We ran DFT (r2SCAN) on Ba2ErCu3O6 (P4/mmm) and found that its rms vibrational amplitude of barium in the c direction at 298 K is 0.091 angstrom, its r.m.s. amplitude of thermal vibration of Ba transverse to the c-axis at T = 298 K is 0.085 angstrom, its rms vibrational amplitude of erbium in the c direction at 298 K is 0.082 angstrom, its r.m.s. amplitude of thermal vibration of Er transverse to the c-axis at T = 298 K is 0.067 angstrom, its rms vibrational amplitude of copper in the c direction at 298 K is 0.103 angstrom and its r.m.s. amplitude of thermal vibration of Cu transverse to the c-axis at T = 298 K is 0.077 angstrom.
When MgNiMn3O8 (R-3m) is calculated with r²SCAN+U, the rms vibrational amplitude of oxygen in the c direction at 298 K is 0.074 angstrom and the r.m.s. amplitude of thermal vibration of O transverse to the c-axis at T = 298 K is 0.066 angstrom.
When NiPtSi2 (P21/m) is calculated with DFT (r2SCAN), the Ni rms displacement from equilibrium along a, ⟨u_a²⟩^(1/2), at 298 K is 0.063 angstrom, the r.m.s. amplitude of vibration of nickel parallel to the b axis at 298 K is 0.086 angstrom, the rms vibrational amplitude of nickel in the c direction at 298 K is 0.075 angstrom, the Pt rms displacement from equilibrium along a, ⟨u_a²⟩^(1/2), at 298 K is 0.060 angstrom, the r.m.s. amplitude of vibration of platinum parallel to the b axis at 298 K is 0.069 angstrom and the rms vibrational amplitude of platinum in the c direction at 298 K is 0.058 angstrom.
When iron dititanate (C2/c) is calculated with r²SCAN+U, the O rms displacement from equilibrium along a, ⟨u_a²⟩^(1/2), at 298 K is 0.080 angstrom, the r.m.s. amplitude of vibration of oxygen parallel to the b axis at 298 K is 0.075 angstrom and the rms vibrational amplitude of oxygen in the c direction at 298 K is 0.078 angstrom.
When AlB2-type NbB2 (P6/mmm) is calculated with DFT (r2SCAN), the rms vibrational amplitude of niobium in the c direction at 298 K is 0.056 angstrom, the r.m.s. amplitude of thermal vibration of Nb transverse to the c-axis at T = 298 K is 0.048 angstrom, the rms vibrational amplitude of boron in the c direction at 298 K is 0.065 angstrom and the r.m.s. amplitude of thermal vibration of B transverse to the c-axis at T = 298 K is 0.057 angstrom.
When NaY(PO4)F (C2/m) is calculated with DFT (r2SCAN), the Na rms displacement from equilibrium along a, ⟨u_a²⟩^(1/2), at 298 K is 0.180 angstrom, the r.m.s. amplitude of vibration of sodium parallel to the b axis at 298 K is 0.110 angstrom, the rms vibrational amplitude of sodium in the c direction at 298 K is 0.133 angstrom, the Y rms displacement from equilibrium along a, ⟨u_a²⟩^(1/2), at 298 K is 0.067 angstrom, the r.m.s. amplitude of vibration of yttrium parallel to the b axis at 298 K is 0.064 angstrom and the rms vibrational amplitude of yttrium in the c direction at 298 K is 0.066 angstrom.
When SrV6O11 (Cc) is calculated with r²SCAN+U, the O rms displacement from equilibrium along a, ⟨u_a²⟩^(1/2), at 298 K is 0.075 angstrom, the r.m.s. amplitude of vibration of oxygen parallel to the b axis at 298 K is 0.076 angstrom and the rms vibrational amplitude of oxygen in the c direction at 298 K is 0.074 angstrom.
When Sc6MoO12 (R-3) is calculated with DFT (r2SCAN), the rms vibrational amplitude of scandium in the c direction at 298 K is 0.069 angstrom, the r.m.s. amplitude of thermal vibration of Sc transverse to the c-axis at T = 298 K is 0.074 angstrom, the rms vibrational amplitude of molybdenum in the c direction at 298 K is 0.058 angstrom, the r.m.s. amplitude of thermal vibration of Mo transverse to the c-axis at T = 298 K is 0.058 angstrom, the rms vibrational amplitude of oxygen in the c direction at 298 K is 0.076 angstrom and the r.m.s. amplitude of thermal vibration of O transverse to the c-axis at T = 298 K is 0.083 angstrom.
When BaSrGa4O8 (Imm2) is calculated with DFT (r2SCAN), the Ga rms displacement from equilibrium along a, ⟨u_a²⟩^(1/2), at 298 K is 0.081 angstrom, the r.m.s. amplitude of vibration of gallium parallel to the b axis at 298 K is 0.074 angstrom, the rms vibrational amplitude of gallium in the c direction at 298 K is 0.079 angstrom, the O rms displacement from equilibrium along a, ⟨u_a²⟩^(1/2), at 298 K is 0.110 angstrom, the r.m.s. amplitude of vibration of oxygen parallel to the b axis at 298 K is 0.102 angstrom and the rms vibrational amplitude of oxygen in the c direction at 298 K is 0.103 angstrom.
When Ba3NbF10 (Cmcm) is calculated with DFT (r2SCAN), the F rms displacement from equilibrium along a, ⟨u_a²⟩^(1/2), at 298 K is 0.108 angstrom, the r.m.s. amplitude of vibration of fluorine parallel to the b axis at 298 K is 0.124 angstrom and the rms vibrational amplitude of fluorine in the c direction at 298 K is 0.118 angstrom.
When HfAu3 (Pmmn) is calculated with DFT (r2SCAN), the Hf rms displacement from equilibrium along a, ⟨u_a²⟩^(1/2), at 298 K is 0.073 angstrom, the r.m.s. amplitude of vibration of hafnium parallel to the b axis at 298 K is 0.080 angstrom, the rms vibrational amplitude of hafnium in the c direction at 298 K is 0.076 angstrom, the Au rms displacement from equilibrium along a, ⟨u_a²⟩^(1/2), at 298 K is 0.080 angstrom, the r.m.s. amplitude of vibration of gold parallel to the b axis at 298 K is 0.091 angstrom and the rms vibrational amplitude of gold in the c direction at 298 K is 0.077 angstrom.
When YScIrO6 (P-31c) is calculated with DFT (r2SCAN), the rms vibrational amplitude of yttrium in the c direction at 298 K is 0.066 angstrom, the r.m.s. amplitude of thermal vibration of Y transverse to the c-axis at T = 298 K is 0.077 angstrom, the rms vibrational amplitude of scandium in the c direction at 298 K is 0.090 angstrom, the r.m.s. amplitude of thermal vibration of Sc transverse to the c-axis at T = 298 K is 0.066 angstrom, the rms vibrational amplitude of iridium in the c direction at 298 K is 0.066 angstrom and the r.m.s. amplitude of thermal vibration of Ir transverse to the c-axis at T = 298 K is 0.054 angstrom.
When NiPtS4 (P2/m) is calculated with r²SCAN+rVV10, the S rms displacement from equilibrium along a, ⟨u_a²⟩^(1/2), at 298 K is 0.082 angstrom, the r.m.s. amplitude of vibration of sulfur parallel to the b axis at 298 K is 0.079 angstrom and the rms vibrational amplitude of sulfur in the c direction at 298 K is 0.104 angstrom.
When Na2PtTeO6 (P-31c) is calculated with DFT (r2SCAN), the rms vibrational amplitude of oxygen in the c direction at 298 K is 0.093 angstrom and the r.m.s. amplitude of thermal vibration of O transverse to the c-axis at T = 298 K is 0.082 angstrom.
We ran DFT (r2SCAN) on Sr3MgGe2O8 (C2/c) and found that its Sr rms displacement from equilibrium along a, ⟨u_a²⟩^(1/2), at 298 K is 0.126 angstrom, its r.m.s. amplitude of vibration of strontium parallel to the b axis at 298 K is 0.094 angstrom, its rms vibrational amplitude of strontium in the c direction at 298 K is 0.090 angstrom, its Mg rms displacement from equilibrium along a, ⟨u_a²⟩^(1/2), at 298 K is 0.073 angstrom, its r.m.s. amplitude of vibration of magnesium parallel to the b axis at 298 K is 0.080 angstrom and its rms vibrational amplitude of magnesium in the c direction at 298 K is 0.084 angstrom.
When nickel monophosphide (Pbca) is calculated with DFT (r2SCAN), the Ni rms displacement from equilibrium along a, ⟨u_a²⟩^(1/2), at 298 K is 0.063 angstrom, the r.m.s. amplitude of vibration of nickel parallel to the b axis at 298 K is 0.079 angstrom, the rms vibrational amplitude of nickel in the c direction at 298 K is 0.069 angstrom, the P rms displacement from equilibrium along a, ⟨u_a²⟩^(1/2), at 298 K is 0.071 angstrom, the r.m.s. amplitude of vibration of phosphorus parallel to the b axis at 298 K is 0.070 angstrom and the rms vibrational amplitude of phosphorus in the c direction at 298 K is 0.069 angstrom.